Computed values

## Nb2IrPd (No. 123)
rev-vdW-DF2 results
density of electronic states g(E) within roughly 0.2 eV on either side of the Fermi level: 0.798 states/eV per atom
mean Fermi velocity ⟨vF⟩: 5.092 10⁵ m/s

## RuCu5 (100) (No. 12), 7.7 Å thick layer
HSE06 results
density of electronic states g(E) within roughly 0.2 eV on either side of the Fermi level: 0.337 states/eV per atom

## La2PdGa10, (101) film, about 13 Å thick (on the ordered crystal's own axes)
HSE06 results
density of electronic states g(E) within roughly 0.2 eV on either side of the Fermi level: 0.253 states/eV per atom

## Pd4Ni (I4/mmm), (101) surface, 8.1 Å film
vdW-DF-cx results
density of electronic states g(E) within roughly 0.2 eV on either side of the Fermi level: 1.978 states/eV per atom
spin polarization around the Fermi energy: -40.52 %
largest atomic spin magnetic moment: 0.920 μ_B

## In2Sb2Se3Te3 (P1), sheet, 1 layer
PBEsol+D3(BJ) results
density of electronic states g(E) within roughly 0.2 eV on either side of the Fermi level: 0.352 states/eV per atom

## BaGa4 (I4/mmm), (100) surface, 13.6 Å film
PBEsol results
remark: doubtful
density of electronic states g(E) within roughly 0.2 eV on either side of the Fermi level: 0.456 states/eV per atom

## Fe2Al (001) (No. 141), 11.2 Å thick layer
LDA results
density of electronic states g(E) within roughly 0.2 eV on either side of the Fermi level: 0.842 states/eV per atom
spin polarization around the Fermi energy: -51.67 %
largest atomic spin magnetic moment: 2.284 μ_B

## Mg2Y3Au3Zn (Amm2), (010) surface, 6.5 Å film
optB88-vdW results
density of electronic states g(E) within roughly 0.2 eV on either side of the Fermi level: 0.959 states/eV per atom